Crystal	Symmetry	Case	Method	Result
B2 Co1 Ni1	Amm2, orthorhombic	-	PET-OMat-S (machine-learned potential)	lowest zone-center optical phonon frequency (negative if imaginary) 226.7 cm⁻¹
Al1 Ga1 S1 Se2	R3m, rhombohedral	-	r2SCAN+D3(BJ)	lowest zone-center optical phonon frequency (negative if imaginary) 45.39 cm⁻¹
ordered CdS0.5Te0.5	R3m, rhombohedral	-	r2SCAN meta-GGA	lowest zone-center optical phonon frequency (negative if imaginary) 33.51 cm⁻¹; average lattice thermal conductivity at 300 K 4.749 W/mK; κ_L perpendicular to c at 300 K 4.845 W/mK; c-axis lattice thermal conductivity at 300 K 4.556 W/mK; isotropic average of the lattice thermal conductivity tensor at 300 K in the absence of isotopic disorder 4.830 W/mK
Ag2 Mg1 Se4 Sn1	I-4, tetragonal	-	PET-MAD-S 1.6 (machine-learned potential)	lowest zone-center optical phonon frequency (negative if imaginary) 20.08 cm⁻¹; average lattice thermal conductivity at 300 K 0.526 W/mK; κ_L perpendicular to c at 300 K 0.535 W/mK; c-axis lattice thermal conductivity at 300 K 0.509 W/mK; isotropic average of the lattice thermal conductivity tensor at 300 K in the absence of isotopic disorder 0.529 W/mK
Al1 Ir1 Li1 Ta1	F-43m, cubic	-	r2SCAN meta-GGA	lowest zone-center optical phonon frequency (negative if imaginary) 171.0 cm⁻¹; mean electronic dielectric constant ε_∞ 18.48; isotropically averaged refractive index n(λ → ∞) 4.299; extraordinary minus ordinary refractive index 0.000
B20 MnSi	P213	+2.25% biaxial strain in the (001) plane	r2SCAN meta-GGA	lowest zone-center optical phonon frequency (negative if imaginary) 180.4 cm⁻¹
Ga3 La4 Si5	Cm, monoclinic	in the unit cell of Sc4Ga3Si5	DFT (PBEsol)	lowest zone-center optical phonon frequency (negative if imaginary) 16.57 cm⁻¹
ZrRuI6	P31m	-	rVV10	lowest zone-center optical phonon frequency (negative if imaginary) 39.35 cm⁻¹
B1 Ga1 P2	P3m1, trigonal	(0001) biaxial strain, ε = -3%	DFT (PBEsol)	lowest zone-center optical phonon frequency (negative if imaginary) 64.75 cm⁻¹
BaIn2	Imma	-	r2SCAN meta-GGA	lowest zone-center optical phonon frequency (negative if imaginary) 61.52 cm⁻¹
Cl5 Fr2 O1 W1	I4mm, tetragonal	(001) biaxial strain, ε = +3%	r2SCAN meta-GGA	lowest zone-center optical phonon frequency (negative if imaginary) 19.62 cm⁻¹
Ge1 Li2 S1 Se2	Imm2, orthorhombic	-	LC-ωPBE	lowest zone-center optical phonon frequency (negative if imaginary) 53.64 cm⁻¹
ordered AuIn0.5Al0.5SSe	C2, monoclinic	(010) biaxial strain, ε = -2%	r2SCAN meta-GGA	lowest zone-center optical phonon frequency (negative if imaginary) 19.86 cm⁻¹; mean electronic dielectric constant ε_∞ 6.932; isotropically averaged refractive index n(λ → ∞) 2.633
ordered Mg0.8Hg0.2S0.2Se0.8	R3m, rhombohedral	-	PET-OMat-S (machine-learned potential)	lowest zone-center optical phonon frequency (negative if imaginary) 23.82 cm⁻¹
Br1 O1 Sb1	P4/nmm, tetragonal	-	r2SCAN meta-GGA	lowest zone-center optical phonon frequency (negative if imaginary) -67.44 cm⁻¹
Mo1 Pd4	R-3m, rhombohedral	-	SevenNet-0 (machine-learned potential)	lowest zone-center optical phonon frequency (negative if imaginary) 49.92 cm⁻¹
As1 La2 O2 Sb1 Zn2	P4mm, tetragonal	-	GAM	lowest zone-center optical phonon frequency (negative if imaginary) 40.76 cm⁻¹
ordered Cd0.75Hg0.25Pt	I4/mmm, tetragonal	in the unit cell of Cd3Pt4Zn	PET-OMAD-S (machine-learned potential)	lowest zone-center optical phonon frequency (negative if imaginary) 80.36 cm⁻¹
In1 Te1	Fm-3m, cubic	ε_biax = +2.4% in the (111) plane, all other strains zero	r2SCAN meta-GGA	lowest zone-center optical phonon frequency (negative if imaginary) 64.98 cm⁻¹
In2 Mg1 Sr1	Fm-3m, cubic	-	DFT (PBEsol)	lowest zone-center optical phonon frequency (negative if imaginary) 74.42 cm⁻¹
As1 B4 N2 P1	P3m1, trigonal	+0.75% [11-20]/[0001] shear strain	r2SCAN meta-GGA	lowest zone-center optical phonon frequency (negative if imaginary) 133.4 cm⁻¹
Al1 Cr2 Mn3	P4/mmm, tetragonal	at p = 10 GPa	DFT (PBEsol)	lowest zone-center optical phonon frequency (negative if imaginary) 127.2 cm⁻¹
Sr2Ag3In	Cm	-	DFT (PBEsol)	lowest zone-center optical phonon frequency (negative if imaginary) 62.24 cm⁻¹
O6 Ta2 Zn1	C2/m, monoclinic	-	DFT (PBEsol)	lowest zone-center optical phonon frequency (negative if imaginary) -116.1 cm⁻¹; mean electronic dielectric constant ε_∞ 4.644; isotropically averaged refractive index n(λ → ∞) 2.155